Crystal	Space group	Theory	Remark	Maximum zone-center phonon frequency (no LO-TO splitting) [cm^-1]
ordered Ta<sub>0.5</sub>Nb<sub>0.5</sub>P	No. 44	PET-OMAD-S (machine-learned potential)	without LO-TO splitting	380